Simulation summary

Within Stillinger-Weber (force field), ordered Zn₀.₆Cd₀.₂Hg₀.₂Se₀.₂Te₀.₈ (space group Pm) (+3% [010] uniaxial strain) is found to have an atomic volume of 29.5 A^3/atom.
Within revTPSS, Y₂SO₆ (space group I4̄2m) is found to have a heat of formation of -2.67 eV per atom.